First-principles data

- yttrium copper oxide Y$_2$CuO$_2$ in No. 139: PBEsol lowest zone-centre optic mode frequency (negative when imaginary) 67.98 cm^-1
- zirconium vanadium nitride ZrVN$_2$ in No. 174: WC computed energy gap 0.00 eV
- ThCdNAs in R-3m, +1.5% uniaxial strain along [11-20], other dimensions held: r2SCAN+rVV10 energy relative to the unstrained structure 2.388 meV atom⁻¹, tension-positive uniaxial stress 2.428 GPa
- Be2Zn3S4Se in I-4m2: vdW-DF2 m$_h$* (harmonic average over directions) 0.430 mₑ